DFT results

We ran PBEsol on Co3Fe in Pm-3m, no. 221 and found that its magnetization M is 1.8 μB/atom.
When Cu2As2O7 in C2, no. 5 (under biaxial strain of -2% in the (100) plane) is calculated with PBE (remark: not the ground state), the magnetization M is 0.2 μB/atom.
When BaFe2P2I2 in Immm, no. 71 (+0.5% uniaxial deformation along [100]) is calculated with PBEsol, the magnetization M is 0.3 μB/atom.
We ran PBEsol on YGdO3 in P3m1, no. 156 (-1% uniaxial deformation along [1-100]) and found that its magnetization M is 1.4 μB/atom.
When RhCoPt2 in C2/m, no. 12 (+2% uniaxial deformation along [001]) is calculated with r²SCAN, the magnetization M is 0.9 μB/atom.
We ran PBE on Fe2Ni in P-3m1, no. 164 and found that its magnetization M is 1.9 μB/atom.
We ran PBEsol on Co3Ag in Imm2, no. 44 and found that its magnetization M is 1.2 μB/atom.
We ran PBE on SrRuO3 in I4/mcm (+1% uniaxial strain along [110]) and found that its magnetization M is 0.4 μB/atom. When unstrained SrRuO3 (orthorhombic perovskite, Pnma) is measured, the saturation moment per atom is 0.28 μB.
When perovskite LuCrO3 is calculated with RPBE+U (remark: not the ground state), the magnetization M is 0.6 μB/atom.
When MnCuP in Pnma is calculated with LAK, the magnetization M is 1.0 μB/atom.
We ran PBE on NaLiMn2S4 in Pm (-1.5% biaxial strain in the (001) plane) and found that its magnetization M is 1.0 μB/atom.
When Fe2Co3Pt3 in P-4m2, no. 115 (uniaxial strain ∥ [001]: +2.4%, transverse dimensions constant) is calculated with PBE, the magnetization M is 1.5 μB/atom.
When ordered MnSe0.5Te0.5 in P4/mmm, no. 123 is calculated with MS2 (remark: not the ground state), the magnetization M is 2.4 μB/atom.
When CrVSe2Te2 in P-6m2, no. 187 (+3% biaxial strain in (0001), no Poisson relaxation) is calculated with PBE, the magnetization M is 0.5 μB/atom.
When LaMnPO in P4/nmm, no. 129 (under 4 GPa) is calculated with optB88-vdW+U, the magnetization M is 0.0 μB/atom.
When ScVZn2 in P4/mmm, no. 123 (sheared by +2.4% between the [100] and [001] axes) is calculated with PBEsol, the magnetization M is 0.4 μB/atom.